DFT results

[PBEsol+DMFT] PdAgF₄ (space group C2/m, no. 12), (100) slab, thickness t = 14.3 Å: largest lasting moment of a d shell in the paramagnet = 1.603 μB, largest instantaneous moment of a d shell = 1.728 μB
[PBEsol+DMFT] Co₃Ni₃Cu (space group P6₃/m, no. 176), Ni_Cu⁰, 28-atom simulation cell: largest lasting moment of a d shell in the paramagnet = 1.036 μB, largest instantaneous moment of a d shell = 1.669 μB